Computed values

With r2SCAN, we obtain for Ru2Rh (space group No. 63) (-3% (100) biaxial strain) a strain normal to the (100) plane of 2.421 %. Calculations on Ti2GaAl (space group No. 65) (-0.75% (100) biaxial strain) with PBEsol yield a strain normal to the (100) plane of 0.568 %. Calculations on BCTSe (BaCu2SnSe4) (space group No. 40) (-1.6% (100) biaxial strain) with PBE (remark: doubtful) yield a strain normal to the (100) plane of 1.206 %.